Computed values

| Compound | Space group | Theory | Result |
|---|---|---|---|
| monoclinic Sn$_6$S$_3$Te$_2$Se | Cm | DFT (PBEsol) | G$_H$ 26.56 GPa; polycrystalline Young's modulus (Hill) 66.99 GPa; Γ-point frequency of the computational cell's topmost phonon branch 168.9 1/cm; formation energy referenced to the Cm phases of Sn$_2$STe and Sn$_2$SSe 5.461 meV/atom; Poisson's ratio ν$_H$ in the Hill approximation 0.261; longitudinal wave speed c$_L$ in a polycrystal 3.706 km s⁻¹ |
| rhombohedral Ga$_2$Al$_5$P$_4$Sb$_3$ | R3m | PET-OMat-S (machine-learned potential) | G$_H$ 33.75 GPa; polycrystalline Young's modulus (Hill) 85.41 GPa; elastic constant C$_{11}$ 108.0 GPa; elastic constant C$_{12}$ 35.55 GPa; elastic constant C$_{13}$ 33.46 GPa; elastic constant C$_{33}$ 126.4 GPa |